DFT results

Calculations on tetragonal Al2 Fe3 Ti1 (space group P4/mmm) with PET-OMat-S (machine-learned potential) yield a formation energy of -0.37 eV/atom.